Formula & Symmetry & Case & Functional & Result \\
\hline
Ta3Ga2 & P4/mbm & - & r²SCAN & bulk modulus K 201 GPa \\
W & Pm$\bar{3}$n, No. 223 & dilute Si solute & r²SCAN & heat of solution of silicon on the tungsten sublattice 0.14 eV; solution energy of Si on the W site at saturation 0.62 eV; Si_W defect relaxation volume ΔV$_{rel}$ -4.6 Å^3 \\
Cs2TeSe2 & Cmc21 & - & r2SCAN+rVV10 & G-modulus 10 GPa; Young's modulus of elasticity 24 GPa \\
Tl$_2$SnSe$_4$ (thallium tin selenide) & Ama2, No. 40 & - & HSE & calculated band gap 1.7 eV \\
NiPTe$_3$ & C2/m, No. 12 & - & r2SCAN+rVV10 & bulk modulus K 30 GPa \\
Ti$_2$TaMo$_2$ intermetallic & R$\bar{3}$m, No. 166 & (11$\bar{2}$0) surface plane & r²SCAN & hydrogen adsorption energy calculated with the r²SCAN functional -1.12 eV \\
TlBi$_3$O$_4$Cl$_2$ & P4/mmm, No. 123 & - & r2SCAN+rVV10 & cell volume per atom 19 Å3/atom \\
ordered Sr$_{0.25}$Ca$_{0.75}$HfO$_3$ & Pm, No. 6 & neutral v$_\text{O}$ center & r²SCAN & net moment change per monovacancy (ΔM$_{vac}$) 0.00 Bohr magnetons \\